[PET-OMAD-S (machine-learned potential)] Pd4Au4Bi (I4/mmm), (1 0 0) surface plane, 8.7 Å thick layer: surface formation energy = 1.39 J/m2
[LDA] Sc3S2 (R-3m), (11-20) surface plane, 3.6 Å thick layer (remark: doubtful: it includes the strain energy of another functional's geometry): surface formation energy = 1.44 J/m2
[r2SCAN+D3(BJ)-ATM+SOC] CaHg2 (P6/mmm), (11-20) surface plane, 7.3 Å thick layer: surface formation energy = 1.00 J/m2
[PBEsol+SOC] MnFe2Ga (Immm), (0 1 0) surface plane, 4.0 Å thick layer: surface formation energy = 2.27 J/m2